Simulation summary

We ran HSE06 on a C substitutional on Si (C_Si) in β-Si3N4 [P63/m] (charge -3, spin 1/2, about C1 symmetry, nucleus: Si with 4 N at 1.72 to 1.74 Å, 2.51 Å from the atom with the most spin) (remark: this charge is never the stable one; the isotropic part lacks core polarization) and found that its ²⁹Si isotropic hf coupling (Axx + Ayy + Azz)/3 is -10.5 MHz and its ²⁹Si anisotropic HFCC A_aniso (A∥ = A_iso + 2A_aniso) is -0.99 MHz.
When P on Si's site next to interstitial C in 4H-SiC [P63mc] (4H polytype, charge +1, spin 1, on the hexagonal site of Si, about Cs symmetry, nucleus: Si with 4 C at 1.79 to 1.88 Å, 1.79 Å from the atom with the most spin, mean of 2 alike) is calculated with DD-PBE0 on HSE06 geometries (remark: the isotropic part lacks core polarization), the ²⁹Si isotropic hf coupling (Axx + Ayy + Azz)/3 is -32.1 MHz and the ²⁹Si anisotropic HFCC A_aniso (A∥ = A_iso + 2A_aniso) is -4.41 MHz.
We ran r²SCAN on HSE06 geometries on Sn on Si's site next to interstitial N in diamond cubic Si [Fd-3m] (charge 0, spin 1/2, about Cs symmetry, nucleus: Si with 1 N at 1.76 Å, 3 Si at 2.32 to 2.65 Å and 1 Sn at 2.63 Å, 2.65 Å from the atom with the most spin) (remark: sensitive to the k-mesh; the isotropic part lacks core polarization) and found that its ²⁹Si isotropic hf coupling (Axx + Ayy + Azz)/3 is -35.5 MHz and its ²⁹Si anisotropic HFCC A_aniso (A∥ = A_iso + 2A_aniso) is -2.95 MHz.